Formula; Symmetry; Functional; Result
LiInGa2F8; P-3, trigonal; DFT-r2SCAN; "electron effective mass m_n* (density of states) 0.70 m_0; N_C (300 K) 1.5e+19 cm⁻³; energy separation to the next conduction band 1.68 eV; hole effective mass m_p* 4.4 m_0; m*_DOS,h 7.9 m_0; N_v at room temperature 5.6e+20 cm⁻³"
NaLiY2Te4; P2/m, monoclinic; r2SCAN with spin–orbit coupling; "valence-band Δ_SO 0.91 eV; spin-splitting energy ΔE (VB) 0.00 meV; valence-band spin-splitting constant 0.00 eV Å; conduction-band spin splitting 0.00 meV; conduction-band spin-splitting coefficient α 0.00 eV Å"
YFeNiGe2; I-4m2, tetragonal; DFT-r2SCAN; θ_CW 44 K
Hf4Ni15Al; P4/mmm, tetragonal; DFT-r2SCAN; "DOS at the Fermi level (SOC included) 0.23 per eV per atom; SOC-corrected cohesive energy 5.28 eV atom⁻¹"
Rb3MnBr5; I4/mcm, tetragonal; r2SCAN+U+rVV10; energy separation to the next valence band of the same spin 0.00 eV
La3Ru2Ga2; P21/m, monoclinic; DFT-r2SCAN; "lanthanum 5d occupation number per atom 2.1; occupied La 5d band center relative to the Fermi level -2.02 eV; lanthanum 4f occupation number per atom 0.2; occupied La 4f band center relative to the Fermi level -1.44 eV; ruthenium 4d occupation number per atom 7.4; occupied Ru 4d band center relative to the Fermi level -1.89 eV"
HfZr5Al2; Pbam, orthorhombic; DFT-r2SCAN; "Re ε_r at 633 nm wavelength 1.5; Im(ε) at 633 nm 21"
Ni9IrZn2; P4/mmm, tetragonal; DFT-r2SCAN; "saturation magnetisation μ_0M_s 0.48 T; DOS spin polarization at E_F -42 %"
MgSn2O2(PO4)2; Fdd2, orthorhombic; DFT-r2SCAN; formation energy -2.2 eV atom⁻¹
LaPd2InGa2; P-3m1, trigonal; DFT-r2SCAN; "La 5d partial density of states at the Fermi level per eV per La atom 1.08; La 4f partial density of states at the Fermi level per eV per La atom 0.10; Pd 4d partial density of states at the Fermi level per eV per Pd atom 0.28; In 5s partial density of states at the Fermi level per eV per In atom 0.029; In 5p partial density of states at the Fermi level per eV per In atom 0.45; Ga 4s partial density of states at the Fermi level per eV per Ga atom 0.038"
Hf4ZrGa; C2/m, monoclinic; DFT-r2SCAN; formation energy -0.1 eV atom⁻¹
Ba3PdPt; C2/m, monoclinic; DFT-r2SCAN; number of interstitial electrons per formula unit 0.04
Mn3Fe2O8; Pmn21, orthorhombic; r2SCAN+U; "electron effective mass m_n* (density of states) 2.4 m_0; N_C (300 K) 9.4e+19 cm⁻³; energy of the next same-spin conduction band above the lowest conduction band 0.09 eV; energy offset to the CBM of the other spin channel 1.58 eV; hole effective mass m_p* 3.8 m_0; m*_DOS,h 3.9 m_0"
Rh4SiB; C2/c, monoclinic; DFT-r2SCAN; "minimum Rh–B interatomic distance 2.11 angstrom; minimum Rh–Si interatomic distance 2.37 angstrom"
Ca3Pd7P2; Cmmm, orthorhombic; DFT-r2SCAN; "Ca 3d partial density of states at the Fermi level per eV per Ca atom 0.27; Pd 4d partial density of states at the Fermi level per eV per Pd atom 0.34; P 3p partial density of states at the Fermi level per eV per P atom 0.72"
La2GaGe2; C2/m, monoclinic; DFT-r2SCAN; "shear modulus μ 42.9 GPa; Young's modulus 106 GPa; Poisson's ratio (μ) 0.23; crystallographic density D_x 6.47 g/cm^3; bulk modulus (K) 65.2 GPa; universal anisotropy index (5G_V/G_R + K_V/K_R − 6) 0.77"
Sc4MnAg3; P4/mmm, tetragonal; DFT-r2SCAN; "Bader volume averaged over Sc sites 12.4 Å3; Bader volume averaged over Mn sites 25.5 Å3; Bader volume averaged over Ag sites 27.8 Å3"
Ca2Ni3Rh; R-3m; DFT-r2SCAN; "unscreened Drude plasma energy 3.31 eV; lowest unscreened intraband plasma energy over electric-field directions 3.08 eV; lowest bulk plasmon energy 9.34 eV; localised surface plasmon Q factor (−ε_1/ε_2) for 633 nm light 0.47; fraction of incident sunlight absorbed by an opaque specimen 37 %; VLT (10 nm film) 30 %"
CaPd5In2; I4/mmm, tetragonal; DFT-r2SCAN; "abs(C_Q) for In 107 MHz; highest ν_NQR(In) 17.9 MHz"
La2NbIr3Ge4; P-4m2, tetragonal; DFT-r2SCAN; interband ε_2 averaged over 800–2500 nm 31
Cu2WO4; P-1; DFT-r2SCAN; "m_e* (9° from [100]) 2.8 m_0; electron effective mass at 9° from the c axis 4.4 m_0; effective electron mass at 8° to the b* axis 10 m_0"
Zr3PtAu2Al3; P-62m; DFT-r2SCAN; "Zr 4d partial density of states at the Fermi level per eV per Zr atom 0.59; Pt 5d partial density of states at the Fermi level per eV per Pt atom 0.096; Au 5d partial density of states at the Fermi level per eV per Au atom 0.088; Al 3p partial density of states at the Fermi level per eV per Al atom 0.19"
Ba3SrRe2O9; P63/m; DFT-HSE06; calculated min. direct gap 1.36 eV
SrMg2Ga4; Immm, orthorhombic; DFT-r2SCAN; "λ at the reflectance dip 510 nm; minimum reflectance of the dip 49 %"